Calculated properties

[r2SCAN+rVV10 with HSE06 band edges] CuAu(101) coating on tin dioxide (101) (rutile structure): Schottky barrier to the conduction band = 0.0334 eV
[r2SCAN+rVV10 with HSE06 band edges] platinum diselenide (0001)/bismuth oxysulfide (110) interface (remark: this method failed a lab check: a barrier's change between two metals on one substrate): Schottky barrier to the conduction band = 0.807 eV, Schottky barrier to the valence band = 0.530 eV
[r2SCAN with hybrid band edges] amorphous NbO1.52N0.65 on top of 4H-SiC (remark: a learned potential made the glass; this method failed a lab check: barrier for electrons): conduction band offset (CBO, the insulator minus the semiconductor) = -0.576 eV
[r2SCAN+rVV10 with HSE06 band edges] Cmcm BaPd(010) on P-4m2 AlInP2(100) [zincblende (110)] (remark: this method failed a lab check: a barrier's change between two metals on one substrate): Schottky barrier to the conduction band = 1.00 eV, Schottky barrier to the valence band = 1.19 eV
[r2SCAN+rVV10 with HSE06 band edges] Ru2Si(010)/aluminum antimonide (110) interface (remark: this method failed a lab check: a barrier's change between two metals on one substrate): Schottky barrier to the conduction band = 0.821 eV, Schottky barrier to the valence band = 0.733 eV
[r2SCAN+rVV10 with HSE06 band edges] Fd-3m NdPt2(111) on R-3m Ba3Nb2O8(0001) (remark: this method failed a lab check: a barrier's change between two metals on one substrate; 4f levels left out): Schottky barrier to the conduction band = 1.39 eV, Schottky barrier to the valence band = 4.80 eV
[r2SCAN+rVV10 with HSE06 band edges] Fm-3m Au(100) on P-3m1 Hf2N2S(01-11) (remark: this method failed a lab check: a barrier's change between two metals on one substrate): Schottky barrier to the conduction band = 0.761 eV, Schottky barrier to the valence band = 0.989 eV
[r2SCAN with HSE06 band edges] rhodium contact to SiGe(001): Schottky barrier to the conduction band = 0.743 eV, Schottky barrier to the valence band = 0.291 eV
[r2SCAN with HSE06 band edges] hafnium diboride contact to AlGaAs2(110) (remark: this method failed a lab check: a barrier's change between two contacts on one III–V crystal; this method failed a lab check: a barrier's change between two nitrides or other such compounds on Si or Ge): Schottky barrier to the conduction band = 0.623 eV, Schottky barrier to the valence band = 1.12 eV
[r2SCAN+rVV10 with HSE06 band edges] chromium(100)/Cu2CdSnTe4(001) interface (remark: this method failed a lab check: a barrier's change between two metals on one substrate): Schottky barrier to the conduction band = 0.147 eV, Schottky barrier to the valence band = 0.365 eV
[r2SCAN+rVV10 with HSE06 band edges] gold(111)/Ba4As2O(001) interface (remark: this method failed a lab check: a barrier's change between two metals on one substrate): Schottky barrier to the conduction band = 0.786 eV, Schottky barrier to the valence band = 0.347 eV
[r2SCAN+rVV10 with HSE06 band edges] rhenium(0001)/neodymium aluminate (10-14) interface, lattice match 3 (remark: this method failed a lab check: a barrier's change between two metals on one substrate; 4f levels left out): Schottky barrier to the conduction band = 1.73 eV, Schottky barrier to the valence band = 3.94 eV
[r2SCAN with HSE06 band edges] C49-TiSi2 contact to Ga2AsSb(110) (remark: this method failed a lab check: a barrier's change between two contacts on one III–V crystal; this method failed a lab check: a barrier's change between two nitrides or other such compounds on Si or Ge): Schottky barrier to the conduction band = 0.163 eV, Schottky barrier to the valence band = 0.249 eV
[r2SCAN+rVV10 with HSE06 band edges] δ-NbN(100)/AlO2H(100) interface, lattice match 2 (remark: this method failed a lab check: a barrier's change between two metals on one substrate): Schottky barrier to the conduction band = 2.64 eV, Schottky barrier to the valence band = 5.21 eV
[r2SCAN with HSE06 band edges] Ho on CdTe(110) (remark: this method failed a lab check: a barrier's change between two contacts on one III–V crystal; this method failed a lab check: a barrier's change between two nitrides or other such compounds on Si or Ge; 4f levels left out): Schottky barrier to the conduction band = -0.174 eV, Schottky barrier to the valence band = 1.42 eV
[r2SCAN+rVV10 with HSE06 band edges] FeNi3(100)/Ag2BaSnS4(001) interface (remark: this method failed a lab check: a barrier's change between two metals on one substrate): Schottky barrier to the conduction band = 1.00 eV, Schottky barrier to the valence band = 0.317 eV
[r2SCAN with HSE06 band edges] titanium disilicide contact to indium phosphide (001) (remark: this method failed a lab check: a barrier's change between two contacts on one III–V crystal; this method failed a lab check: a barrier's change between two nitrides or other such compounds on Si or Ge): Schottky barrier to the conduction band = 0.326 eV, Schottky barrier to the valence band = 1.01 eV
[r2SCAN+rVV10 with HSE06 band edges] tantalum(110)/CaZn2As2(0001) interface (remark: this method failed a lab check: a barrier's change between two metals on one substrate): Schottky barrier to the conduction band = 0.522 eV, Schottky barrier to the valence band = 0.692 eV
[r2SCAN+rVV10 with HSE06 band edges] Fm-3m NbN(100) on P31c Si3N4(10-10) (remark: this method failed a lab check: a barrier's change between two metals on one substrate): Schottky barrier to the conduction band = 3.03 eV, Schottky barrier to the valence band = 3.11 eV
[r2SCAN with hybrid band edges] amorphous AlInO3 on top of gallium nitride (remark: a learned potential made the glass; this method failed a lab check: barrier for electrons): conduction band offset (CBO, the insulator minus the semiconductor) = -0.414 eV
[r2SCAN+rVV10 with HSE06 band edges] Fd-3m PrPt2(100) on I-42m Ag2ZnSnS4(001) (remark: this method failed a lab check: a barrier's change between two metals on one substrate; 4f levels left out): Schottky barrier to the conduction band = 0.259 eV, Schottky barrier to the valence band = 1.07 eV
[r2SCAN+rVV10 with HSE06 band edges] nickel(100) contact to single-layer MoSSe (Se side down) (remark: this method failed a lab check: a barrier's change between two contacts, against spectra): Schottky barrier to the conduction band = 0.936 eV, Schottky barrier to the valence band = 1.01 eV
[r2SCAN+rVV10 with HSE06 band edges] chromium monoboride (010)/Te2SO7(010) interface, lattice match 2 (remark: this method failed a lab check: a barrier's change between two metals on one substrate): Schottky barrier to the conduction band = 4.18 eV, Schottky barrier to the valence band = 0.650 eV
[r2SCAN+rVV10 with HSE06 band edges] niobium(100)/magnesium cyanamide (01-12) interface (remark: this method failed a lab check: a barrier's change between two metals on one substrate): Schottky barrier to the conduction band = 1.56 eV, Schottky barrier to the valence band = 3.46 eV